DFT results

According to LAK on r²SCAN geometries, an O atom (bonded to 2 In and 1 Ga; to 2 In, 1 Ga and 1 Zn without the defect; 3.34 Å from the defect) at interstitial H (charge -1; as H on metal; nearest metals Ga at 1.5 Å, Ga at 2.8 Å, Zn at 3.0 Å, Ga at 3.1 Å and Zn at 3.7 Å) in low-density non-crystalline InGaZnO₄ (mass density 5.24 g/cm³) (remark: such values missed their lab check; a learned potential made the glass; usually not the lowest form at this charge) has an oxygen-17 quadrupolar coupling C_Q of 3.04 MHz.